Relaxed structures from a DFT study of Sn on Mg's site in MgO (Fm-3m)

They can include metastable forms and reference structures, such as a clean host or a free molecule. Learned potentials proposed many of the starting structures, and made any amorphous part.

A periodic cell (Mg79O80Sn), relaxed in HSE06:
160
Lattice="4.2038 8.4076 -8.4076 8.4076 8.4076 4.2038 8.4076 -8.4076 4.2038" pbc="T T T"
Mg 4.203 6.267 -6.268
O 6.303 6.307 -6.307
Mg 6.341 8.408 -6.267
O 8.429 8.408 -6.283
O 8.384 2.121 -4.207
Mg 10.472 2.14 -4.205
O 2.102 4.204 -4.204
Mg 4.202 4.195 -4.193
O 6.302 4.208 -4.203
Mg 8.397 4.212 -4.206
O 10.49 4.228 -4.205
O 4.201 6.287 -4.18
Mg 6.303 6.305 -4.196
O 8.403 6.308 -4.203
Mg 10.502 6.312 -4.204
O 6.321 8.408 -4.18
Mg 8.413 8.408 -4.195
O 10.513 8.408 -4.198
O 8.403 10.507 -4.203
Mg 10.502 10.503 -4.204
O 10.49 12.587 -4.205
Mg 6.306 0 -2.102
O 8.384 0 -2.087
Mg 10.471 0 -2.066
O 2.101 2.101 -2.099
Mg 4.212 2.102 -2.099
O 6.306 2.105 -2.102
Mg 8.399 2.102 -2.105
O 10.511 2.101 -2.105
Mg 12.61 2.14 -2.064
O 14.711 2.101 -2.103
O 4.204 4.2 -2.098
Mg 6.306 4.204 -2.102
O 8.407 4.2 -2.106
Mg 10.509 4.212 -2.102
O 12.61 4.228 -2.083
Mg 14.713 4.212 -2.101
O 6.306 6.303 -2.102
Mg 8.408 6.297 -2.108
O 10.51 6.309 -2.105
Mg 12.612 6.312 -2.095
O 14.71 6.309 -2.103
Mg 16.808 6.305 -2.103
Mg 6.306 8.408 -2.102
O 8.413 8.408 -2.11
Mg 10.519 8.408 -2.107
O 12.617 8.407 -2.105
Mg 14.708 8.408 -2.112
Mg 8.408 10.518 -2.108
O 10.51 10.506 -2.105
Mg 12.612 10.503 -2.095
O 14.71 10.506 -2.103
Mg 16.808 10.51 -2.104
Mg 10.509 12.603 -2.102
O 12.61 12.587 -2.083
Mg 14.713 12.603 -2.101
O 12.61 0.001 -1.908
Mg 8.412 8.408 -0.064
Mg 6.312 -2.111 0
O 8.407 -2.1 -0.005
Mg 10.508 -2.103 0.007
Sn 0 0 0
O 2.295 0 0.001
Mg 4.268 0 0.004
O 6.313 0 0.005
Mg 8.398 0 0.006
O 10.487 0 0.022
Mg 2.139 2.14 0.001
O 4.227 2.121 0.003
Mg 6.312 2.11 0
O 8.407 2.1 -0.005
Mg 10.508 2.103 0.007
O 12.609 2.121 0.024
Mg 14.71 2.102 0.008
Mg 4.214 4.212 0.002
O 6.31 4.208 -0.001
Mg 8.41 4.195 -0.011
O 10.509 4.204 0
Mg 12.609 4.212 0.011
O 14.709 4.2 0
Mg 16.805 4.195 -0.002
Mg 6.309 6.305 -0.008
O 8.41 6.287 -0.023
Mg 10.511 6.305 -0.007
O 12.612 6.308 0.005
Mg 14.707 6.297 0
O 16.791 6.287 -0.003
Mg 18.88 6.267 -0.001
O 10.532 8.408 -0.022
Mg 12.621 8.408 -0.006
O 14.705 8.408 -0.005
Mg 16.751 8.408 -0.004
O 18.723 8.408 -0.002
Mg 10.511 10.51 -0.007
O 12.612 10.507 0.005
Mg 14.707 10.518 0
Mg 12.607 0 0.065
O 8.41 8.408 1.909
O 4.204 -4.204 2.102
Mg 6.306 -4.195 2.101
O 8.408 -4.179 2.083
Mg 10.51 -4.195 2.102
Mg 4.211 -2.103 2.103
O 6.309 -2.099 2.103
Mg 8.407 -2.095 2.095
O 10.509 -2.099 2.105
Mg 12.611 -2.111 2.108
Mg 6.31 0 2.112
O 8.402 0 2.105
Mg 10.499 0 2.107
O 12.606 0 2.11
Mg 4.211 2.103 2.103
O 6.309 2.099 2.103
Mg 8.407 2.095 2.095
O 10.509 2.099 2.105
Mg 12.611 2.111 2.108
O 14.713 2.104 2.102
O 4.204 4.204 2.102
Mg 6.306 4.195 2.101
O 8.408 4.179 2.082
Mg 10.51 4.195 2.102
O 12.612 4.208 2.106
Mg 14.713 4.204 2.102
O 16.815 4.208 2.098
O 6.308 6.307 2.103
Mg 8.409 6.267 2.065
O 10.508 6.307 2.104
Mg 12.62 6.305 2.105
O 14.713 6.303 2.102
Mg 16.807 6.305 2.099
O 18.918 6.307 2.099
Mg 10.548 8.408 2.066
O 12.635 8.408 2.087
O 8.408 -6.112 4.203
O 10.529 -4.179 4.205
Mg 8.408 -4.137 4.204
O 8.407 -2.088 4.204
Mg 10.517 -2.095 4.204
O 12.616 -2.1 4.203
Mg 8.407 0 4.204
O 10.506 0 4.198
Mg 12.606 0 4.195
O 14.698 0 4.181
O 8.408 2.088 4.204
Mg 10.517 2.095 4.204
O 12.616 2.1 4.203
Mg 14.716 2.102 4.196
O 16.818 2.121 4.18
Mg 8.408 4.137 4.204
O 10.529 4.179 4.205
Mg 12.622 4.195 4.206
O 14.717 4.2 4.203
Mg 16.817 4.213 4.193
O 8.408 6.11 4.203
Mg 10.547 6.267 4.205
O 12.635 6.287 4.206
O 12.589 0 6.283
Mg 14.677 0 6.267
O 14.716 2.101 6.307
Mg 16.816 2.141 6.268

A periodic cell (Mg79O80Sn, charge +1, net moment 1 μB), relaxed in HSE06:
160
Lattice="4.2038 8.4076 -8.4076 8.4076 8.4076 4.2038 8.4076 -8.4076 4.2038" pbc="T T T"
Mg 4.203 6.254 -6.255
O 6.299 6.312 -6.312
Mg 6.355 8.408 -6.254
O 8.417 8.408 -6.299
O 8.397 2.108 -4.205
Mg 10.459 2.153 -4.204
O 2.102 4.204 -4.204
Mg 4.203 4.194 -4.193
O 6.302 4.206 -4.204
Mg 8.397 4.214 -4.204
O 10.504 4.215 -4.205
O 4.202 6.3 -4.193
Mg 6.307 6.302 -4.193
O 8.404 6.308 -4.205
Mg 10.507 6.312 -4.203
O 6.309 8.408 -4.194
Mg 8.417 8.408 -4.194
O 10.51 8.408 -4.202
O 8.404 10.508 -4.205
Mg 10.507 10.503 -4.203
O 10.504 12.6 -4.205
Mg 6.306 0 -2.102
O 8.398 0 -2.099
Mg 10.458 0 -2.052
O 2.096 2.096 -2.095
Mg 4.214 2.105 -2.103
O 6.306 2.103 -2.102
Mg 8.397 2.105 -2.101
O 10.515 2.096 -2.109
O 14.706 2.096 -2.108
Mg 12.611 2.153 -2.051
O 4.203 4.201 -2.098
Mg 6.306 4.204 -2.102
O 8.408 4.201 -2.105
Mg 10.506 4.214 -2.1
O 12.61 4.215 -2.096
Mg 14.716 4.214 -2.098
O 6.306 6.305 -2.102
Mg 8.408 6.302 -2.107
O 10.509 6.307 -2.104
Mg 12.612 6.312 -2.099
O 14.712 6.307 -2.102
Mg 6.306 8.408 -2.102
O 8.41 8.408 -2.107
Mg 10.516 8.408 -2.107
O 12.613 8.408 -2.103
Mg 14.708 8.408 -2.109
Mg 8.408 10.514 -2.107
O 10.509 10.508 -2.104
Mg 12.612 10.503 -2.099
O 14.712 10.508 -2.102
Mg 10.506 12.601 -2.1
O 12.61 12.6 -2.096
Mg 14.715 12.601 -2.098
O 12.611 0 -2.02
Mg 6.311 -2.106 0.001
O 8.409 -2.1 -0.003
Mg 10.505 -2.105 0.01
Sn 0 0 0
O 2.183 0 0.001
Mg 4.251 0 0.003
O 6.31 0 0.002
Mg 8.398 0 0.009
O 10.503 0 0.009
Mg 12.609 0 0.048
O 4.214 2.107 0.002
Mg 6.311 2.106 0.001
O 8.409 2.1 -0.003
Mg 10.505 2.105 0.01
O 12.61 2.107 0.011
Mg 14.715 2.105 0.01
Mg 2.152 2.153 0.001
Mg 4.214 4.214 0.001
O 6.309 4.206 0.001
Mg 8.408 4.194 -0.011
O 10.509 4.204 0
Mg 12.611 4.214 0.011
O 14.71 4.201 -0.001
Mg 16.804 4.194 0
Mg 6.304 6.302 -0.01
O 8.409 6.3 -0.01
Mg 10.514 6.303 -0.01
O 12.61 6.308 0.003
Mg 14.708 6.302 0
O 16.805 6.3 -0.002
Mg 18.866 6.254 -0.001
Mg 8.41 8.408 -0.048
O 10.516 8.408 -0.009
Mg 12.621 8.408 -0.009
O 14.708 8.408 -0.002
Mg 16.767 8.408 -0.003
O 18.835 8.408 -0.001
Mg 10.514 10.512 -0.01
O 12.61 10.508 0.003
Mg 14.708 10.514 0
O 8.409 8.408 2.021
O 4.204 -4.204 2.102
Mg 6.303 -4.193 2.098
O 8.408 -4.193 2.096
Mg 10.513 -4.193 2.1
Mg 4.214 -2.105 2.106
O 6.307 -2.1 2.102
Mg 8.407 -2.095 2.099
O 10.51 -2.1 2.104
Mg 12.611 -2.106 2.107
Mg 6.311 0 2.109
O 8.406 0 2.103
Mg 10.503 0 2.107
O 12.609 0 2.107
Mg 4.214 2.105 2.106
O 6.307 2.1 2.102
Mg 8.407 2.095 2.099
O 10.51 2.1 2.104
Mg 12.611 2.106 2.107
O 14.713 2.103 2.102
O 4.204 4.204 2.102
Mg 6.303 4.193 2.098
O 8.408 4.193 2.096
Mg 10.513 4.193 2.1
O 12.611 4.206 2.105
Mg 14.713 4.204 2.102
O 16.816 4.206 2.099
O 6.313 6.311 2.108
Mg 8.408 6.254 2.052
O 10.504 6.311 2.109
Mg 12.622 6.302 2.101
O 14.713 6.305 2.102
Mg 16.805 6.302 2.103
O 18.923 6.311 2.095
Mg 10.561 8.408 2.052
O 12.621 8.408 2.099
O 8.408 -6.224 4.204
Mg 8.408 -4.154 4.204
O 10.515 -4.193 4.205
O 8.408 -2.095 4.204
Mg 10.512 -2.095 4.204
O 12.615 -2.1 4.205
Mg 8.408 0 4.204
O 10.508 0 4.202
Mg 12.602 0 4.194
O 14.711 0 4.194
O 8.408 2.094 4.204
Mg 10.512 2.095 4.204
O 12.615 2.1 4.205
Mg 14.712 2.105 4.194
O 16.817 2.107 4.193
Mg 8.408 4.154 4.204
O 10.515 4.193 4.205
Mg 12.622 4.194 4.204
O 14.717 4.201 4.205
Mg 16.816 4.214 4.193
O 8.408 6.223 4.204
Mg 10.56 6.254 4.205
O 12.622 6.3 4.205
Mg 12.601 -2.105 6.301
O 12.602 0 6.299
Mg 14.663 0 6.255
Mg 12.601 2.105 6.301
O 14.72 2.096 6.312
Mg 16.816 2.153 6.255

A periodic cell (Mg79O80Sn, charge +2), relaxed in HSE06:
160
Lattice="4.2038 8.4076 -8.4076 8.4076 8.4076 4.2038 8.4076 -8.4076 4.2038" pbc="T T T"
Mg 4.203 6.315 -6.305
O 6.304 6.306 -6.304
Mg 6.297 8.408 -6.31
O 8.41 8.408 -6.295
O 8.404 2.1 -4.209
Mg 10.508 2.093 -4.205
O 2.102 4.204 -4.204
Mg 4.203 4.215 -4.193
O 6.302 4.202 -4.206
Mg 8.396 4.193 -4.204
O 10.518 4.204 -4.205
Mg 10.451 6.246 -4.204
O 4.199 6.308 -4.2
Mg 6.298 6.303 -4.204
O 8.408 6.314 -4.205
O 6.298 8.408 -4.202
Mg 8.354 8.408 -4.205
O 10.555 8.408 -4.204
O 8.408 10.501 -4.205
Mg 10.451 10.569 -4.204
O 10.518 12.611 -4.205
Mg 6.306 0 -2.102
O 8.406 0 -2.11
Mg 10.514 0 -2.11
O 12.609 0 -2.1
O 2.104 2.101 -2.101
Mg 4.204 2.104 -2.095
O 6.306 2.101 -2.102
Mg 8.408 2.104 -2.109
O 10.508 2.101 -2.103
Mg 12.611 2.093 -2.101
O 14.712 2.101 -2.1
O 4.202 4.205 -2.098
Mg 6.306 4.204 -2.102
O 8.41 4.205 -2.106
Mg 10.504 4.192 -2.098
O 12.61 4.204 -2.11
Mg 14.717 4.192 -2.096
O 6.306 6.306 -2.102
Mg 8.397 6.3 -2.098
O 10.522 6.317 -2.115
O 14.701 6.317 -2.114
Mg 6.306 8.408 -2.102
O 8.41 8.408 -2.113
O 12.611 8.408 -2.148
Mg 8.397 10.515 -2.098
O 10.522 10.498 -2.115
O 14.701 10.498 -2.114
Mg 10.504 12.623 -2.098
O 12.61 12.611 -2.11
Mg 14.717 12.623 -2.096
Mg 12.611 6.246 -2.043
Mg 10.451 8.408 -2.044
Mg 14.771 8.408 -2.044
Mg 12.611 10.569 -2.043
Mg 8.409 0 -0.054
Mg 6.302 -2.107 -0.011
O 8.408 -2.094 0.001
Mg 10.515 -2.106 -0.011
Mg 0 0 0
O 2.104 0 0.003
Mg 4.193 0 -0.008
O 6.317 0 0.003
O 10.499 0 0.002
Mg 12.62 0 -0.011
Mg 2.103 2.093 0.001
O 4.207 2.1 0.005
Mg 6.302 2.107 -0.011
O 8.408 2.094 0.001
Mg 10.515 2.106 -0.011
O 12.606 2.1 0.003
Mg 14.706 2.104 0
Mg 4.215 4.193 0
O 6.31 4.202 0.002
Mg 8.408 4.215 -0.011
O 10.509 4.204 0
Mg 12.611 4.193 0.011
O 14.709 4.205 -0.002
Mg 16.804 4.215 0
Mg 6.313 6.303 0
O 8.413 6.308 -0.003
Mg 10.504 6.301 0.011
O 12.611 6.314 -0.001
Mg 14.717 6.3 0.011
O 16.812 6.308 -0.005
Mg 18.916 6.315 -0.001
Mg 8.399 8.408 0.011
O 10.52 8.408 -0.002
O 14.702 8.408 -0.003
Mg 16.826 8.408 0.008
O 18.915 8.408 -0.003
Mg 10.504 10.514 0.011
O 12.611 10.501 -0.001
Mg 14.717 10.515 0.011
Mg 12.61 8.408 0.054
Mg 8.408 -2.161 2.043
Mg 6.248 0 2.044
Mg 10.568 0 2.044
Mg 8.408 2.161 2.043
O 4.204 -4.204 2.102
Mg 6.302 -4.216 2.096
O 8.409 -4.203 2.11
Mg 10.515 -4.216 2.098
Mg 4.192 -2.106 2.097
O 6.318 -2.091 2.114
O 10.497 -2.09 2.115
Mg 12.622 -2.107 2.098
O 8.408 0 2.148
O 12.609 0 2.113
Mg 4.192 2.106 2.097
O 6.318 2.09 2.114
O 10.497 2.09 2.115
Mg 12.622 2.107 2.098
O 14.713 2.101 2.102
O 4.204 4.204 2.102
Mg 6.302 4.216 2.096
O 8.409 4.203 2.11
Mg 10.515 4.216 2.098
O 12.609 4.202 2.106
Mg 14.713 4.204 2.102
O 16.817 4.202 2.098
O 6.307 6.306 2.1
Mg 8.408 6.315 2.101
O 10.511 6.306 2.103
Mg 12.611 6.303 2.109
O 14.713 6.306 2.102
Mg 16.815 6.303 2.095
O 18.915 6.306 2.1
O 8.41 8.408 2.1
Mg 10.505 8.408 2.11
O 12.613 8.408 2.11
O 8.408 -6.313 4.204
Mg 8.408 -4.26 4.204
O 10.501 -4.203 4.205
Mg 10.568 -2.161 4.204
O 8.408 -2.057 4.204
O 12.611 -2.094 4.205
Sn 8.408 0 4.204
O 10.464 0 4.204
Mg 12.665 0 4.205
O 14.721 0 4.202
O 8.408 2.057 4.204
O 12.611 2.094 4.205
Mg 14.721 2.104 4.204
O 16.82 2.1 4.2
Mg 10.568 2.161 4.204
O 10.501 4.203 4.205
Mg 12.623 4.215 4.204
O 14.717 4.205 4.206
Mg 16.816 4.193 4.193
Mg 8.408 4.26 4.204
O 8.408 6.313 4.204
Mg 10.511 6.315 4.205
O 12.615 6.308 4.209
Mg 12.623 -2.106 6.311
O 12.609 0 6.295
Mg 14.722 0 6.31
Mg 12.623 2.106 6.311
O 14.715 2.101 6.304
Mg 16.816 2.093 6.304

A periodic cell (Mg79O80Sn, charge +2), relaxed in HSE06:
160
Lattice="4.2038 8.4076 -8.4076 8.4076 8.4076 4.2038 8.4076 -8.4076 4.2038" pbc="T T T"
O 6.294 6.317 -6.319
Mg 4.204 6.246 -6.248
Mg 6.364 8.408 -6.248
O 8.409 2.094 -4.206
Mg 10.451 2.161 -4.205
O 2.102 4.204 -4.205
Mg 4.204 4.193 -4.194
O 6.302 4.205 -4.207
Mg 8.397 4.215 -4.205
O 10.518 4.203 -4.206
O 4.204 6.314 -4.206
Mg 6.31 6.3 -4.194
O 8.405 6.308 -4.21
Mg 10.509 6.315 -4.206
O 6.295 8.408 -4.208
Mg 8.419 8.408 -4.196
O 10.508 8.408 -4.208
O 8.405 10.508 -4.21
Mg 10.509 10.501 -4.206
O 10.518 12.612 -4.206
Mg 6.306 0 -2.103
O 8.411 0 -2.114
O 12.611 0 -2.148
O 2.09 2.09 -2.09
Mg 4.215 2.107 -2.107
O 6.306 2.101 -2.103
Mg 8.397 2.107 -2.099
O 10.522 2.09 -2.116
O 14.701 2.09 -2.115
O 4.202 4.202 -2.099
Mg 6.306 4.204 -2.103
O 8.41 4.202 -2.107
Mg 10.504 4.216 -2.099
O 12.61 4.203 -2.111
Mg 14.717 4.216 -2.097
O 6.306 6.306 -2.103
Mg 8.408 6.303 -2.11
O 10.508 6.306 -2.104
Mg 12.611 6.315 -2.102
O 14.712 6.306 -2.101
Mg 6.306 8.408 -2.103
O 8.406 8.408 -2.111
Mg 10.515 8.408 -2.111
O 12.609 8.408 -2.101
Mg 14.705 8.408 -2.108
O 16.818 8.408 -2.092
Mg 8.408 10.512 -2.11
O 10.508 10.509 -2.104
Mg 12.611 10.501 -2.102
O 14.712 10.509 -2.101
Mg 10.504 12.599 -2.099
O 12.611 12.612 -2.111
Mg 14.717 12.599 -2.097
Mg 10.452 0 -2.045
Mg 12.611 2.162 -2.044
Mg 8.41 8.408 -0.054
Mg 6.313 -2.104 -0.001
O 8.413 -2.1 -0.004
Mg 10.505 -2.106 0.011
Sn 0.001 0 -0.001
O 2.057 0 0
Mg 4.258 0 0
O 6.314 0 -0.003
Mg 8.4 0 0.01
O 10.52 0 -0.003
O 4.203 2.094 0
Mg 6.314 2.104 -0.001
O 8.413 2.1 -0.004
Mg 10.505 2.106 0.011
O 12.611 2.094 -0.002
Mg 14.718 2.107 0.01
Mg 2.161 2.161 0
Mg 4.215 4.215 -0.001
O 6.31 4.205 0.001
Mg 8.408 4.193 -0.012
O 10.51 4.204 -0.001
Mg 12.612 4.215 0.01
O 14.71 4.202 -0.003
Mg 16.804 4.193 -0.001
Mg 18.859 6.246 -0.001
Mg 6.302 6.3 -0.012
O 8.409 6.314 0
Mg 10.515 6.301 -0.012
O 12.607 6.308 0.002
Mg 14.707 6.303 -0.001
O 16.816 6.314 -0.002
O 10.499 8.408 0.001
Mg 12.62 8.408 -0.012
O 14.706 8.408 0.001
Mg 16.762 8.408 -0.002
O 18.963 8.407 -0.001
Mg 10.515 10.514 -0.012
O 12.607 10.508 0.002
Mg 14.707 10.512 -0.001
Mg 12.61 0 0.052
Mg 8.409 6.246 2.042
Mg 10.568 8.408 2.043
O 4.204 -4.204 2.101
Mg 6.303 -4.191 2.095
O 8.409 -4.204 2.109
Mg 10.515 -4.192 2.097
Mg 4.216 -2.106 2.106
O 6.308 -2.101 2.099
Mg 8.409 -2.093 2.1
O 10.512 -2.101 2.102
Mg 12.611 -2.104 2.108
O 4.202 0 2.09
Mg 6.315 0 2.106
O 8.411 0 2.099
Mg 10.505 0 2.109
O 12.613 0 2.109
Mg 4.216 2.106 2.106
O 6.308 2.101 2.099
Mg 8.409 2.093 2.1
O 10.512 2.101 2.102
Mg 12.612 2.104 2.108
O 14.714 2.101 2.101
O 4.204 4.204 2.101
Mg 6.303 4.192 2.095
O 8.409 4.204 2.109
Mg 10.515 4.192 2.097
O 12.61 4.205 2.105
Mg 14.714 4.204 2.101
O 16.818 4.205 2.097
O 6.319 6.317 2.113
O 10.498 6.317 2.113
Mg 12.623 6.3 2.097
O 14.714 6.306 2.101
Mg 16.805 6.3 2.105
O 18.93 6.317 2.088
O 8.408 8.407 2.147
O 12.609 8.408 2.112
O 8.408 -6.351 4.203
O 10.501 -4.204 4.204
Mg 8.408 -4.148 4.203
O 8.408 -2.094 4.203
Mg 10.511 -2.093 4.204
O 12.615 -2.1 4.208
Mg 8.408 0 4.203
O 10.512 0 4.206
Mg 12.601 0 4.194
O 14.725 0 4.206
O 8.408 2.095 4.203
Mg 10.511 2.093 4.204
O 12.615 2.1 4.208
Mg 14.71 2.107 4.192
O 16.816 2.094 4.204
Mg 8.408 4.148 4.203
O 10.502 4.204 4.204
Mg 12.623 4.193 4.203
O 14.718 4.202 4.205
Mg 16.816 4.215 4.192
Mg 10.569 6.246 4.203
O 12.611 6.314 4.204
O 8.408 6.351 4.203
Mg 14.656 0 6.246
Mg 16.816 2.161 6.246
Mg 12.6 -2.106 6.299
Mg 12.6 2.106 6.299
O 14.726 2.09 6.317

A periodic cell (Mg79O80Sn, charge +1, net moment 1 μB), relaxed in HSE06:
160
Lattice="4.2038 8.4076 -8.4076 8.4076 8.4076 4.2038 8.4076 -8.4076 4.2038" pbc="T T T"
Mg 4.204 6.254 -6.256
O 6.299 6.312 -6.313
Mg 6.356 8.408 -6.255
O 8.397 2.108 -4.206
Mg 10.459 2.153 -4.206
O 2.102 4.204 -4.205
Mg 4.204 4.194 -4.194
O 6.303 4.206 -4.205
Mg 8.397 4.214 -4.205
O 10.505 4.215 -4.206
O 4.203 6.3 -4.194
Mg 6.308 6.302 -4.195
O 8.405 6.308 -4.206
Mg 10.507 6.313 -4.204
O 6.309 8.408 -4.195
Mg 8.417 8.408 -4.195
O 10.511 8.408 -4.203
O 8.405 10.508 -4.206
Mg 10.507 10.503 -4.204
O 10.504 12.6 -4.206
Mg 6.306 0 -2.103
O 8.398 0 -2.1
Mg 10.459 0 -2.053
O 2.097 2.096 -2.096
Mg 4.215 2.105 -2.104
O 6.306 2.103 -2.103
Mg 8.398 2.105 -2.102
O 10.516 2.096 -2.11
O 14.707 2.096 -2.109
Mg 12.611 2.153 -2.052
O 4.204 4.202 -2.1
Mg 6.306 4.204 -2.103
O 8.409 4.202 -2.106
Mg 10.506 4.214 -2.101
O 12.611 4.215 -2.097
Mg 14.716 4.214 -2.099
O 6.306 6.305 -2.103
Mg 8.409 6.302 -2.108
O 10.51 6.307 -2.105
Mg 12.612 6.312 -2.1
O 14.712 6.307 -2.103
Mg 6.306 8.408 -2.103
O 8.41 8.408 -2.108
Mg 10.517 8.408 -2.108
O 12.614 8.408 -2.104
Mg 14.709 8.408 -2.11
Mg 8.409 10.514 -2.108
O 10.51 10.508 -2.105
Mg 12.612 10.503 -2.1
O 14.712 10.508 -2.103
Mg 10.506 12.601 -2.101
O 12.611 12.6 -2.097
Mg 14.716 12.601 -2.099
O 12.611 0 -2.021
Mg 6.312 -2.106 -0.001
O 8.41 -2.1 -0.004
Mg 10.506 -2.105 0.009
Sn 0.001 0 -0.001
O 2.184 0 0
Mg 4.252 0 0.002
O 6.311 0 0.001
Mg 8.398 0 0.008
O 10.504 0 0.008
Mg 12.609 0 0.047
O 4.215 2.107 0.001
Mg 6.312 2.106 0
O 8.41 2.1 -0.004
Mg 10.506 2.105 0.009
O 12.61 2.108 0.01
Mg 14.715 2.105 0.009
Mg 2.153 2.153 0
Mg 4.215 4.214 0
O 6.31 4.206 0
Mg 8.409 4.194 -0.012
O 10.51 4.204 -0.001
Mg 12.611 4.214 0.01
O 14.71 4.201 -0.002
Mg 16.805 4.194 -0.002
Mg 6.305 6.302 -0.011
O 8.41 6.3 -0.011
Mg 10.514 6.303 -0.011
O 12.61 6.308 0.002
Mg 14.708 6.302 -0.001
O 16.805 6.3 -0.003
Mg 18.867 6.254 -0.002
Mg 8.411 8.408 -0.049
O 10.516 8.408 -0.01
Mg 12.622 8.408 -0.01
O 14.709 8.408 -0.003
Mg 16.768 8.408 -0.004
O 18.836 8.408 -0.002
Mg 10.514 10.513 -0.011
O 12.61 10.508 0.002
Mg 14.708 10.514 -0.001
O 8.409 8.408 2.019
O 4.204 -4.204 2.101
Mg 6.304 -4.193 2.097
O 8.409 -4.193 2.095
Mg 10.514 -4.193 2.099
Mg 4.214 -2.105 2.105
O 6.308 -2.1 2.101
Mg 8.408 -2.095 2.098
O 10.51 -2.1 2.103
Mg 12.611 -2.106 2.106
O 4.214 0 2.107
Mg 6.311 0 2.108
O 8.406 0 2.102
Mg 10.503 0 2.106
O 12.61 0 2.106
Mg 4.214 2.105 2.105
O 6.308 2.1 2.101
Mg 8.408 2.095 2.098
O 10.51 2.1 2.103
Mg 12.611 2.106 2.106
O 14.714 2.103 2.101
O 4.204 4.204 2.101
Mg 6.304 4.193 2.097
O 8.409 4.193 2.095
Mg 10.514 4.193 2.099
O 12.611 4.206 2.104
Mg 14.714 4.204 2.101
O 16.816 4.206 2.098
O 6.313 6.312 2.107
Mg 8.409 6.254 2.051
O 10.504 6.312 2.108
Mg 12.622 6.302 2.1
O 14.714 6.305 2.101
Mg 16.805 6.302 2.102
O 18.924 6.312 2.094
Mg 10.561 8.408 2.051
O 12.622 8.408 2.098
O 8.408 -6.224 4.203
Mg 8.408 -4.154 4.203
O 10.515 -4.193 4.204
O 8.408 -2.095 4.203
Mg 10.513 -2.095 4.203
O 12.615 -2.1 4.204
Mg 8.408 0 4.203
O 10.509 0 4.201
Mg 12.603 0 4.193
O 14.711 0 4.193
O 8.408 2.095 4.203
Mg 10.513 2.095 4.203
O 12.615 2.1 4.204
Mg 14.712 2.105 4.193
O 16.817 2.107 4.192
Mg 8.408 4.154 4.203
O 10.516 4.193 4.204
Mg 12.623 4.194 4.203
O 14.717 4.201 4.204
Mg 16.816 4.214 4.192
O 8.408 6.223 4.203
Mg 10.56 6.254 4.204
O 12.622 6.3 4.204
Mg 12.602 -2.105 6.3
O 12.602 0 6.298
Mg 14.664 0 6.254
Mg 12.602 2.105 6.3
O 14.721 2.096 6.311
Mg 16.816 2.153 6.254
